{"formula": "CH3CH2OH* + Cl* → CH3CH2O* + HCl* on Rh(111) (6.0 Cl/nm² precoverage)", "case": "surface cell area 1.01 nm²", "xc": "harmonic transition-state theory on rev-vdW-DF2", "remark": "this method missed its lab check on clean surfaces' barriers", "log₁₀(k1/s⁻¹), forward step, per site with θ = 1 for each adsorbed reactant, T = 200 °C": -4.1, "log₁₀(k1/s⁻¹), forward step, per site with θ = 1 for each adsorbed reactant, T = 300 °C": -1.3, "log₁₀(k1/s⁻¹), forward step, per site with θ = 1 for each adsorbed reactant, T = 400 °C": 0.6, "log₁₀(k_−1/s⁻¹), reverse step, per site with θ = 1 for each reacting adsorbate, T = 300 °C": 6.8}
{"formula": "reaction HI* → H* + I* on Al/Ni-terminated NiAl(110) precovered with 4.3 I per nm²", "case": "surface cell area 0.94 nm²", "xc": "harmonic transition-state theory on optB88-vdW//rev-vdW-DF2", "remark": "the same calculation in rev-vdW-DF2 missed its lab check on clean surfaces' barriers", "log10(kf/s⁻¹) at 200 °C": 13.0, "log10(kf/s⁻¹) at 300 °C": 12.9, "log10(kf/s⁻¹) at 400 °C": 12.8, "log₁₀(k_−1/s⁻¹), reverse step, per site with θ = 1 for each reacting adsorbate, T = 300 °C": 4.9}
{"formula": "splitting of adsorbed CH3Cl into adsorbed CH3 and one chlorine adatom on the silicon-terminated (210) face of HfSi (axis lengths b < c < a)", "xc": "harmonic transition-state theory on r2SCAN+rVV10//rev-vdW-DF2", "remark": "the same calculation in rev-vdW-DF2 missed its lab check on barriers", "log10(kf/s⁻¹) at 200 °C": 5.7, "log10(kf/s⁻¹) at 300 °C": 7.0, "log10(kf/s⁻¹) at 400 °C": 7.9, "log₁₀(k_−1/s⁻¹), reverse step, per site with θ = 1 for each reacting adsorbate, T = 300 °C": -5.1, "base-10 logarithm of the reactive sticking coefficient at 300 °C": -1.2}
{"formula": "the reaction Ru(dmbd)(CO)2* → Ru(CO)2* + dmbd* on Ru(0001)", "case": "dmbd: 2,3-dimethylbutadiene", "xc": "harmonic transition-state theory on r2SCAN+rVV10//rev-vdW-DF2", "remark": "the same calculation in rev-vdW-DF2 missed its lab check on barriers; an earlier saddle may be higher; only an estimate, as no saddle converged", "log10(kf/s⁻¹) at 200 °C": 0.8, "log10(kf/s⁻¹) at 300 °C": 3.2, "log10(kf/s⁻¹) at 400 °C": 4.9, "log₁₀(k_−1/s⁻¹), reverse step, per site with θ = 1 for each reacting adsorbate, T = 300 °C": -0.7}
{"formula": "CH3CHCHCCH(ads) → CH3CCHCCH(ads) + H(ads) on the Mo(321) surface", "xc": "harmonic transition-state theory on rev-vdW-DF2", "remark": "this method missed its lab check on barriers", "log10(kf/s⁻¹) at 200 °C": 10.2, "log10(kf/s⁻¹) at 300 °C": 10.8, "log10(kf/s⁻¹) at 400 °C": 11.2, "log₁₀(k_−1/s⁻¹), reverse step, per site with θ = 1 for each reacting adsorbate, T = 300 °C": 3.8, "base-10 logarithm of the reactive sticking coefficient at 300 °C": 0.0}
{"formula": "the reaction SiI4* → SiI3* + I* on Ni/Si-terminated NiSi(111)", "xc": "harmonic transition-state theory on r2SCAN+rVV10//rev-vdW-DF2", "remark": "the same calculation in rev-vdW-DF2 missed its lab check on barriers; the saddle is mainly another motion than the bond's breaking", "log10(kf/s⁻¹) at 200 °C": 11.9, "log10(kf/s⁻¹) at 300 °C": 12.0, "log10(kf/s⁻¹) at 400 °C": 12.1, "log₁₀(k_−1/s⁻¹), reverse step, per site with θ = 1 for each reacting adsorbate, T = 300 °C": -6.5, "base-10 logarithm of the reactive sticking coefficient at 300 °C": 0.0}
{"formula": "reaction Ni(acac)2* → Ni(CH3C(O)CHC(CH2)O)(acac)* + H* on Si-terminated NiSi2(111)", "case": "acac: acetylacetonate", "xc": "harmonic transition-state theory on r2SCAN+rVV10//rev-vdW-DF2", "remark": "the same calculation in rev-vdW-DF2 missed its lab check on barriers; a lower path, on which other bonds change too, may exist; the barrier may be too low, as DFT didn't follow the whole path", "log10(kf/s⁻¹) at 200 °C": -2.2, "log10(kf/s⁻¹) at 300 °C": 0.0, "log10(kf/s⁻¹) at 400 °C": 1.5, "log₁₀(k_−1/s⁻¹), reverse step, per site with θ = 1 for each reacting adsorbate, T = 300 °C": -6.3, "base-10 logarithm of the reactive sticking coefficient at 300 °C": 0.0}
{"formula": "dissociation of adsorbed CO2 into CO* and O* on Al-terminated RuAl(100)", "xc": "harmonic transition-state theory on rev-vdW-DF2", "remark": "this method missed its lab check on barriers", "log10(kf/s⁻¹) at 200 °C": 3.5, "log10(kf/s⁻¹) at 300 °C": 5.3, "log10(kf/s⁻¹) at 400 °C": 6.5, "log₁₀(k_−1/s⁻¹), reverse step, per site with θ = 1 for each reacting adsorbate, T = 300 °C": 7.1, "base-10 logarithm of the reactive sticking coefficient at 300 °C": 0.0}
{"formula": "the reaction CHCHCCH* → CHCHCC* + H* on Cu(111)", "xc": "harmonic transition-state theory on rev-vdW-DF2", "remark": "this method missed its lab check on barriers", "log10(kf/s⁻¹) at 200 °C": 0.8, "log10(kf/s⁻¹) at 300 °C": 3.1, "log10(kf/s⁻¹) at 400 °C": 4.7, "log₁₀(k_−1/s⁻¹), reverse step, per site with θ = 1 for each reacting adsorbate, T = 300 °C": 5.3}
{"formula": "elementary step C2H4* + O* → CH2CH* + OH* on Ni(111)", "xc": "harmonic transition-state theory on r2SCAN+rVV10//rev-vdW-DF2", "remark": "the same calculation in rev-vdW-DF2 missed its lab check on barriers", "log₁₀(k1/s⁻¹), forward step, per site with θ = 1 for each adsorbed reactant, T = 200 °C": 2.0, "log₁₀(k1/s⁻¹), forward step, per site with θ = 1 for each adsorbed reactant, T = 300 °C": 3.9, "log₁₀(k1/s⁻¹), forward step, per site with θ = 1 for each adsorbed reactant, T = 400 °C": 5.3, "log₁₀(k_−1/s⁻¹), reverse step, per site with θ = 1 for each reacting adsorbate, T = 300 °C": 4.3}
{"formula": "the reaction WHCl5* → WCl5* + H* on W(110)", "xc": "harmonic transition-state theory on RPBE//rev-vdW-DF2", "remark": "a pose with a barely broken bond is lower; the saddle is mainly another motion than the bond's breaking", "log10(kf/s⁻¹) at 200 °C": 12.7, "log10(kf/s⁻¹) at 300 °C": 12.7, "log10(kf/s⁻¹) at 400 °C": 12.8}
{"formula": "fragmentation of surface-bound Al(CH3CH(CH2)CH3)Cl2 into AlCl2 and CH3CH(CH2)CH3 adsorbates on the aluminum-terminated (110) facet of Al3Ti", "xc": "harmonic transition-state theory on r2SCAN+rVV10//rev-vdW-DF2", "remark": "the same calculation in rev-vdW-DF2 missed its lab check on barriers; the saddle has no imaginary mode on a rigid slab", "log10(kf/s⁻¹) at 200 °C": 7.7, "log10(kf/s⁻¹) at 300 °C": 8.5, "log10(kf/s⁻¹) at 400 °C": 9.0, "log₁₀(k_−1/s⁻¹), reverse step, per site with θ = 1 for each reacting adsorbate, T = 300 °C": 11.2, "base-10 logarithm of the reactive sticking coefficient at 300 °C": 0.0}
{"formula": "elementary step *BOC(CH3)(CHC(CH3)(O)) → *acac + *B over Ir(111)", "case": "acac: acetylacetonate", "xc": "harmonic transition-state theory on rev-vdW-DF2", "remark": "this method missed its lab check on barriers", "log10(kf/s⁻¹) at 200 °C": -4.3, "log10(kf/s⁻¹) at 300 °C": -1.1, "log10(kf/s⁻¹) at 400 °C": 1.2, "log₁₀(k_−1/s⁻¹), reverse step, per site with θ = 1 for each reacting adsorbate, T = 300 °C": 7.3}
{"formula": "elementary step CH3NC(CH3)(O)NCH3* + O* → CH3NC(CH3)(O)NCH2* + OH* on Co(0001)", "xc": "harmonic transition-state theory on optB88-vdW//rev-vdW-DF2", "remark": "the same calculation in rev-vdW-DF2 missed its lab check on barriers", "log₁₀(k1/s⁻¹), forward step, per site with θ = 1 for each adsorbed reactant, T = 200 °C": 0.2, "log₁₀(k1/s⁻¹), forward step, per site with θ = 1 for each adsorbed reactant, T = 300 °C": 2.4, "log₁₀(k1/s⁻¹), forward step, per site with θ = 1 for each adsorbed reactant, T = 400 °C": 4.0, "log₁₀(k_−1/s⁻¹), reverse step, per site with θ = 1 for each reacting adsorbate, T = 300 °C": 4.1}
{"formula": "the reaction cyclo[CH(SiH2)CHCHCHCH]* → (Cp)* + SiH2* on Si-terminated PtSi(011) (axes b < a < c)", "xc": "harmonic transition-state theory on rev-vdW-DF2", "remark": "this method missed its lab check on barriers; a much lower path may exist", "log10(kf/s⁻¹) at 200 °C": 1.5, "log10(kf/s⁻¹) at 300 °C": 3.7, "log10(kf/s⁻¹) at 400 °C": 5.3, "log₁₀(k_−1/s⁻¹), reverse step, per site with θ = 1 for each reacting adsorbate, T = 300 °C": 7.7}
{"formula": "Ti(HCl)(NH)Cl2(a) → Ti(NH)Cl2(a) + HCl(a), TiN(100), N/Ti termination", "xc": "harmonic transition-state theory on r2SCAN+rVV10//rev-vdW-DF2", "remark": "the same calculation in rev-vdW-DF2 missed its lab check on barriers; freeing the products takes more than this barrier; a reactant or product has no intact minimum", "log10(kf/s⁻¹) at 200 °C": 11.3, "log10(kf/s⁻¹) at 300 °C": 11.6, "log10(kf/s⁻¹) at 400 °C": 11.8}
{"formula": "reaction AlH(EtCp)* → AlH* + (EtCp)* on Al/Ir-terminated IrAl(110)", "xc": "harmonic transition-state theory on rev-vdW-DF2", "remark": "this method missed its lab check on barriers", "log10(kf/s⁻¹) at 200 °C": 9.1, "log10(kf/s⁻¹) at 300 °C": 9.9, "log10(kf/s⁻¹) at 400 °C": 10.4, "log₁₀(k_−1/s⁻¹), reverse step, per site with θ = 1 for each reacting adsorbate, T = 300 °C": 9.2}
{"formula": "reaction Al(MeCp)* → Al* + (MeCp)* on Al/Sc-terminated Al3Sc(111)", "xc": "harmonic transition-state theory on RPBE//rev-vdW-DF2", "remark": "DFT didn't follow the whole path", "log10(kf/s⁻¹) at 200 °C": 4.2, "log10(kf/s⁻¹) at 300 °C": 5.5, "log10(kf/s⁻¹) at 400 °C": 6.4, "log₁₀(k_−1/s⁻¹), reverse step, per site with θ = 1 for each reacting adsorbate, T = 300 °C": 7.0, "base-10 logarithm of the reactive sticking coefficient at 300 °C": -1.1}
{"formula": "reaction AlBr3(a) → AlBr2(a) + Br(a) on Al-terminated γ-TiAl(110)", "xc": "harmonic transition-state theory on optB88-vdW//rev-vdW-DF2", "remark": "the same calculation in rev-vdW-DF2 missed its lab check on barriers", "log10(kf/s⁻¹) at 200 °C": 11.7, "log10(kf/s⁻¹) at 300 °C": 11.9, "log10(kf/s⁻¹) at 400 °C": 12.0, "log₁₀(k_−1/s⁻¹), reverse step, per site with θ = 1 for each reacting adsorbate, T = 300 °C": 11.8, "base-10 logarithm of the reactive sticking coefficient at 300 °C": 0.0}
{"formula": "H2O(ad) + Cl(ad) → HCl(ad) + OH(ad) on TiSi2(021) (C49 phase, Si termination, a < c < b)", "xc": "harmonic transition-state theory on rev-vdW-DF2", "remark": "this method missed its lab check on barriers", "log₁₀(k1/s⁻¹), forward step, per site with θ = 1 for each adsorbed reactant, T = 200 °C": 5.9, "log₁₀(k1/s⁻¹), forward step, per site with θ = 1 for each adsorbed reactant, T = 300 °C": 6.9, "log₁₀(k1/s⁻¹), forward step, per site with θ = 1 for each adsorbed reactant, T = 400 °C": 7.7, "log₁₀(k_−1/s⁻¹), reverse step, per site with θ = 1 for each reacting adsorbate, T = 300 °C": 8.5}
{"formula": "surface reaction Mo(NH)F5(ads) → MoF5(ads) + NH(ads) on Mo/N-terminated β-Mo2N(001)", "xc": "harmonic transition-state theory on r2SCAN+rVV10//rev-vdW-DF2", "remark": "the same calculation in rev-vdW-DF2 missed its lab check on barriers; may include the slab's own magnetism", "log10(kf/s⁻¹) at 200 °C": 8.9, "log10(kf/s⁻¹) at 300 °C": 9.5, "log10(kf/s⁻¹) at 400 °C": 9.8, "log₁₀(k_−1/s⁻¹), reverse step, per site with θ = 1 for each reacting adsorbate, T = 300 °C": -8.1}
{"formula": "dissociation of adsorbed SiBr2Cl2 into SiBr2Cl* and Cl* on Si-terminated Mo5Si3(110)", "xc": "harmonic transition-state theory on r2SCAN+rVV10//rev-vdW-DF2", "remark": "the same calculation in rev-vdW-DF2 missed its lab check on barriers", "log10(kf/s⁻¹) at 200 °C": 6.1, "log10(kf/s⁻¹) at 300 °C": 7.2, "log10(kf/s⁻¹) at 400 °C": 8.0, "log₁₀(k_−1/s⁻¹), reverse step, per site with θ = 1 for each reacting adsorbate, T = 300 °C": -6.6, "base-10 logarithm of the reactive sticking coefficient at 300 °C": -5.7}
{"formula": "CH2C* dissociation into CH2* and C* on the Al/Rh-terminated RhAl(110) surface", "xc": "harmonic transition-state theory on r2SCAN+rVV10//rev-vdW-DF2", "remark": "the same calculation in rev-vdW-DF2 missed its lab check on barriers", "log10(kf/s⁻¹) at 200 °C": -10.0, "log10(kf/s⁻¹) at 300 °C": -6.0, "log10(kf/s⁻¹) at 400 °C": -3.1, "log₁₀(k_−1/s⁻¹), reverse step, per site with θ = 1 for each reacting adsorbate, T = 300 °C": 5.9}
{"formula": "reaction N2* → 2 N* on Hf/N-terminated HfN(100)", "xc": "harmonic transition-state theory on r2SCAN+rVV10//rev-vdW-DF2", "remark": "the same calculation in rev-vdW-DF2 missed its lab check on barriers; the program warned about an electronic state; a much lower path may exist; an earlier saddle may be higher", "log10(kf/s⁻¹) at 200 °C": -14.2, "log10(kf/s⁻¹) at 300 °C": -9.8, "log10(kf/s⁻¹) at 400 °C": -6.6, "log₁₀(k_−1/s⁻¹), reverse step, per site with θ = 1 for each reacting adsorbate, T = 300 °C": -1.2, "base-10 logarithm of the reactive sticking coefficient at 300 °C": -18.1}